Calculated properties

bare (111) face of copper, reaction BuNH2 → C4H10N* + H* (by N-H scission; BuNH2 = butylamine), surface cell area 0.88 nm², p = 10 Pa by transition-state theory on r2SCAN+rVV10 (remark: this method missed its lab check on sticking probabilities) => log₁₀ of the Arrhenius prefactor for the surface reaction starting from the adsorbed state, in s⁻¹, at 250 °C 13.5, log k (base 10, k in s⁻¹) for the surface reaction from the adsorbed state at 250 °C -0.3
rocksalt MgO with 2 Mg replaced by Be in a supercell of 16 formula units, one quasi-random cell, (001) film at +2% biaxial strain, space group P1, pseudocubic axes a ≤ b, single domain at 0 K and fixed strain by LDA (remark: not checked against measurements; r2SCAN+rVV10 misses the rise in permittivity seen in real (Be,Mg)O films) => large-signal ε<sub>r</sub> (E ⊥ film plane, ±1 MV/cm) 8.50, out-of-plane ΔP at 1 MV/cm 0.66 μC/cm², out-of-plane energy storage density at 1 MV/cm 0.33 J/cm³
InP (indium(III) phosphide) in #216, fully relaxed (111)[-1-12] shear deformation by r2SCAN => lowest phonon frequency at 21% shear strain (small-supercell wavevectors, translational modes excluded, negative if imaginary) 1.49 THz, lowest phonon frequency at 28% shear strain (small-supercell wavevectors, translational modes excluded, negative if imaginary) 1.22 THz
amorphous SiO<sub>2</sub> surface carrying 4.1 × 10¹⁴ OH/cm², band of the Si-H stretch of SiH3 bonded to O (the lower in wavenumber of 2 such; one mode per cell) at the reacting site after the step O-H* + SiH3(NiPr2) → O-SiH3* + HNiPr2, simulation cell of 1.5 nm² by r2SCAN+rVV10 (remark: one small patch, and a learned potential made the glass; the product may have lower forms) => mean bond length ⟨r⟩ of the stretching bonds 1.492 Å, axial component of the bond's Cartesian interatomic force constant 15.5 eV/Å²